First-principles data

compound	symmetry	theory	result	measured
portlandite (calcium dihydroxide)	-	r²SCAN+rVV10	density 2.34 g/cm³; energy above competing phases -40 meV/atom; cohesive energy 4.57 eV/atom	density = 2.24 g/cm³ (hexagonal, 298 K), cohesive energy = 2097.9 kJ/mol (298 K, enthalpy of atomisation at 298.15 K)
NbO2Br	P21/m	r²SCAN+D4	density 4.84 g/cm³; energy above competing phases -9 meV/atom	-